First-principles data

Formula; Symmetry; System; Method; Remark; Result; experimental value
HgMgF3; Pm-3m, #221; -; DFT (PBE); -; D(E) averaged from about 0.2 eV below to about 0.2 eV above EF 0.454 states/eV per atom; -
Cu2CaP2; I4/mmm, #139; -; DFT (PBEsol); -; D(E) averaged from about 0.2 eV below to about 0.2 eV above EF 0.343 states/eV per atom; -
TaTiC2; R-3m, #166; -; DFT (PBEsol); -; "D(E) averaged from about 0.2 eV below to about 0.2 eV above EF 0.295 states/eV per atom; average Fermi velocity 6.801 10⁵ m/s"; -
Ti5C2N3; I4/mmm, #139; -; DFT (PBEsol); -; D(E) averaged from about 0.2 eV below to about 0.2 eV above EF 0.355 states/eV per atom; -
delta-hafnium nitride; -; -; r2SCAN meta-GGA; -; "D(E) averaged from about 0.2 eV below to about 0.2 eV above EF 0.291 states/eV per atom; average Fermi velocity 11.24 10⁵ m/s"; -
TaMo3N4; P2/m; +1.5% uniaxial strain along [001]; revTPSS; -; D(E) averaged from about 0.2 eV below to about 0.2 eV above EF 0.494 states/eV per atom; -
ReSSe; R3m; on the lattice of WSSe; PBE+D3(BJ); -; "D(E) averaged from about 0.2 eV below to about 0.2 eV above EF 0.908 states/eV per atom; average Fermi velocity 2.645 10⁵ m/s; isotropic shear modulus μ (Hill approximation) 23.17 GPa; Young's modulus E in the Hill approximation 58.34 GPa; C11 82.96 GPa; C12 7.82 GPa"; -
CdSnSe2; P4/mmm, #123; -1.2% uniaxial deformation along [001]; MS2; -; "D(E) averaged from about 0.2 eV below to about 0.2 eV above EF 0.184 states/eV per atom; energy relative to the unstrained structure 1.423 meV atom⁻¹; uniaxial stress (tension positive) -1.552 GPa"; -
Ta2SrSnO6; P4/mmm, #123; -; DFT (PBE); -; D(E) averaged from about 0.2 eV below to about 0.2 eV above EF 0.400 states/eV per atom; -
MoTiTe4; P4/mmm; -; r2SCAN meta-GGA; -; "D(E) averaged from about 0.2 eV below to about 0.2 eV above EF 0.489 states/eV per atom; degree of spin polarisation around EF 33.40 %; max. atomic spin moment ms 1.856 μB"; -
ordered Zn3P1.5As0.5; R-3m, #166; -; DFT (PBEsol); -; D(E) averaged from about 0.2 eV below to about 0.2 eV above EF 0.158 states/eV per atom; -
VTiCN; R3m; +2% uniaxial strain along [1-100]; DFT (PBEsol); -; "D(E) averaged from about 0.2 eV below to about 0.2 eV above EF 0.426 states/eV per atom; average Fermi velocity 4.311 10⁵ m/s; energy relative to the unstrained structure 5.475 meV atom⁻¹; uniaxial stress (tension positive) 9.627 GPa"; -
TiTaCN; R3m, #160; -; WC; -; "D(E) averaged from about 0.2 eV below to about 0.2 eV above EF 0.328 states/eV per atom; average Fermi velocity 6.791 10⁵ m/s"; -
Sn2Ag2Sr; I4/mmm, #139; -; DFT (PBEsol); -; D(E) averaged from about 0.2 eV below to about 0.2 eV above EF 0.326 states/eV per atom; -
Cd3Pt3Ge2; Pmm2, #25; -; rSCAN; doubtful; D(E) averaged from about 0.2 eV below to about 0.2 eV above EF 0.279 states/eV per atom; -
WNbS4; -; freestanding sheet, uniaxial ΔL/L0 = +2% along the in-plane direction orthogonal to a shortest lattice vector; DFT (PBEsol); -; "D(E) averaged from about 0.2 eV below to about 0.2 eV above EF 0.445 states/eV per atom; energy relative to the unstrained structure 3.943 meV atom⁻¹; uniaxial stress as force per unit width (positive for tension) 2.274 N/m"; -
hexagonal gallium telluride; P63/mmc, #194; -; PBEsol+D3; -; D(E) averaged from about 0.2 eV below to about 0.2 eV above EF 0.022 states/eV per atom; -
Hf2MoN3; Immm; at 12 GPa; DFT (PBE); -; D(E) averaged from about 0.2 eV below to about 0.2 eV above EF 0.361 states/eV per atom; -
ordered Zr0.5Ti0.5Si; Pmc21, #26; -; DFT (PBE); -; D(E) averaged from about 0.2 eV below to about 0.2 eV above EF 0.291 states/eV per atom; -
BaZrTe6; Amm2; +1.5% biaxial strain in the (001) plane; PBE+D3(BJ); -; "D(E) averaged from about 0.2 eV below to about 0.2 eV above EF 0.437 states/eV per atom; energy relative to the unstrained structure 5.920 meV atom⁻¹; half-trace of the in-plane stress tensor (compression negative) 1.881 GPa"; -
orthorhombic platinum silicide; -; ε_biax = -3.6% in the (001) plane, all other strains zero; DFT (PBEsol); -; "D(E) averaged from about 0.2 eV below to about 0.2 eV above EF 0.235 states/eV per atom; energy relative to the unstrained structure 58.55 meV atom⁻¹; half-trace of the in-plane stress tensor (compression negative) -19.06 GPa"; -
Zn3Pt2; P63/mmc, #194; lattice fixed to that of Pt2Sn3; DFT (PBE); -; D(E) averaged from about 0.2 eV below to about 0.2 eV above EF 0.398 states/eV per atom; -
iron palladium; R-3m, #166; -; r2SCAN meta-GGA; -; "D(E) averaged from about 0.2 eV below to about 0.2 eV above EF 0.854 states/eV per atom; average Fermi velocity 3.946 10⁵ m/s; degree of spin polarisation around EF -68.96 %; max. atomic spin moment ms 3.161 μB"; FePd (CuAu (L1_0) type, ordered, P4/mmm): ordered moment 2.9 μB (for Fe, extrapolated to 0 K, neutron diffraction and magnetization)
rock-salt zirconium nitride; Fm-3m, #225; (001) biaxial strain, ε = +0.75%; r2SCAN meta-GGA; -; "D(E) averaged from about 0.2 eV below to about 0.2 eV above EF 0.328 states/eV per atom; average Fermi velocity 10.32 10⁵ m/s; energy relative to the unstrained structure 2.401 meV atom⁻¹; half-trace of the in-plane stress tensor (compression negative) 4.437 GPa"; -